Calculated properties

Eu2In6Cd in P-3m1, trigonal was studied in MACE-MPA-0 (machine-learned potential), where its incompressibility equals 38 GPa.
BaPtPb3 in I4mm, tetragonal was studied in PET-OMat-S (machine-learned potential), where its incompressibility equals 49 GPa.
Within GFN1-xTB (tight binding), WPd12 in Im-3, cubic is found to have an incompressibility of 142 GPa.
Within SevenNet-0+D3(BJ) (machine-learned potential), ZrP2O6H2 in P-3m1, trigonal is found to have an incompressibility of 44 GPa.